Simulation summary

* CaKClBr<sub>2</sub> (Cmcm), potassium-site strontium (Sr<sub>K</sub>), sublattice concentration 1/6: r²SCAN unit-cell parameter a 4.264 Å, lattice parameter b 13.90 Å, c lattice constant 10.17 Å, average bond length at the dopant site (8 nearest neighbors) 3.221 Å, lattice volume change on a per-atom basis -1.721 %
* Br<sub>2</sub>ICl (C2/m): rev-vdW-DF2 electron effective mass 1.53 m₀
* Zn<sub>3</sub>HgCdTe<sub>5</sub> (Cm), (010) surface, slab thickness = 8.8 Å: HSE06 electron affinity χ 3.5 eV
* Pt5S5Se4Te (P3m1), neutral S-on-Pt antisite (site 1 of 5), 45-atom cell: TM electronic density of states near the Fermi level (within about 0.4 eV) 0.234 states/eV per atom
* Cd<sub>2</sub>MgTe<sub>3</sub> (Cc): r2SCAN+SOC (remark: doubtful: it includes the strain energy of another functional's geometry) formation enthalpy -0.7 eV atom⁻¹
* Al<sub>2</sub>Hf<sub>6</sub>N (Fm-3m), (111) surface, slab thickness = 5.0 Å: r2SCAN+SOC work function φ 4.3 eV
* Zr<sub>2</sub>Hf<sub>4</sub>CN<sub>5</sub> (C2/m), (010) surface, slab thickness = 14.5 Å: HSE06 theoretical electronic band gap 0.0 eV
* Mo<sub>3</sub>TaTi<sub>2</sub> (P4mm): PBEsol volume per atom 16 Å3/atom
* V<sub>2</sub>O<sub>3</sub> (C2/m), (100) surface, slab thickness = 9.9 Å: r²SCAN (remark: doubtful: the cells may be in different spin or electronic states, so their differences needn't come from the stated change) surface formation energy 1.2 J m⁻²
* Sc2HfP2 (P4/mbm), (101) surface, 12.7 Å film: HSE12 electronic density of states near the Fermi level (within about 0.2 eV) 0.473 states/eV per atom
* AlPd (P2<sub>1</sub>3), aluminum-site molybdenum (Mo<sub>Al</sub>), sublattice concentration 1/16: HSE06 electronic density of states near the Fermi level (within about 0.4 eV) 0.226 states/eV per atom
* GaRu<sub>6</sub>Ge (P-6m2): PET-OMAD-S (machine-learned potential) volume per atom 13 Å3/atom